Q: What does r2SCAN meta-GGA give for MgCd2Sn2O5 (Cm) (on the lattice of MgCd2Zn2O5)?
A: The near-Fermi-level density of states (DOS, window half-width ≈ 0.2 eV) is 0.099 states/eV per atom.